monoclinic hafnium dioxide, substitutional Bi on the Hf site by r²SCAN with HSE06 band edges (remark: a charge may not be stable; such peaks were too low in GaN; this method missed its lab check on levels) → Eem (radiative e⁻ capture, initial charge 0) 3.02 eV